Within LDA on PBEsol geometries, vacancies created by randomly removing Co atoms in orthorhombic Co₂Si in Pnma (defect concentration 5% on the Co sublattice, 3.1 per 100 sites overall, FM starting configuration) (remark: any ferromagnetism of this host is weak, and may not be real) is found to have a mean absolute value of the on-site magnetic moments mi of 0.05 μ_B and a largest absolute magnetic moment on any atom of 0.27 μ_B.

Within LDA on PBEsol geometries, vacancies created by randomly removing Si atoms in hexagonal Ti₅Si₃ in P6₃/mcm (defect concentration 17% on the Si sublattice, 6.2 per 100 sites overall, FM starting configuration) (remark: relaxed without spin) is found to have a mean absolute value of the on-site magnetic moments mi of 0.00 μ_B and a largest absolute magnetic moment on any atom of 0.00 μ_B.